DFT results

1. gaseous HfCl3(NCMe), name: (acetonitrile)trichlorohafnium: ωB97M-V//ωB97X-D3(BJ) (remark: not checked against measurements) adiabatic IE 5.80 eV
2. gaseous CrOF4, name: tetrafluorooxochromium: ωB97M-V//ωB97X-D3(BJ) (remark: not checked against measurements; the double hybrid and the other functionals disagree; spin-contaminated) adiabatic ionization potential with rearrangement of the cation 12.27 eV
3. gaseous CH2I2, name: diiodomethane: r²SCAN-D4//ωB97X-D3(BJ) (remark: not checked against measurements) adiabatic ionization potential with rearrangement of the cation 8.93 eV, vertical EA 0.37 eV, adiabatic electron affinity (optimised anion fragmented but still loosely held together) 1.35 eV
4. gaseous W(NH2)3, name: triamidotungsten: CCSD(T)//ωB97X-D3(BJ) (remark: not checked against measurements; a ground state's spin is unsure) adiabatic IE 6.28 eV
5. gaseous PCl2Br, name: bromodichlorophosphine: B2GP-PLYP-D3(BJ)//ωB97X-D3(BJ) (remark: not checked against measurements) adiabatic IE 9.53 eV, electron affinity (adiabatic) 1.50 eV, VDE of the anion 3.69 eV
6. gaseous ZrBr, name: zirconium monobromide: B2GP-PLYP-D3(BJ)//ωB97X-D3(BJ) (remark: not checked against measurements; a ground state's spin is unsure) adiabatic IE 6.42 eV
7. gaseous Fe(CO)5, name: pentacarbonyliron: B2GP-PLYP-D3(BJ)//ωB97X-D3(BJ) (remark: this method's mean absolute error is over its lab check's limit; the double hybrid and the other functionals disagree) adiabatic IE 9.48 eV
8. gaseous SnH(iPr), name: hydrido(isopropyl)tin: ωB97M-V//ωB97X-D3(BJ) (remark: not checked against measurements) adiabatic IE 7.59 eV